formula & space group & system & functional & result \\
\hline
GaTaF6 & Fm-3m, #225 & - & r²SCAN & ΔHf -3.04 eV atom⁻¹ \\
LaV3O9 & C2221, #20 & positive charge carriers (holes) & r2SCAN + spin-orbit coupling & thermopower at 600 K for a doping level of 1e+18 cm⁻³ 763 μV K⁻¹; thermopower at 600 K for a doping level of 1e+19 cm⁻³ 564 μV K⁻¹; thermopower at 600 K for a doping level of 1e+20 cm⁻³ 365 μV K⁻¹; thermopower at 600 K for a doping level of 1e+21 cm⁻³ 163 μV K⁻¹ \\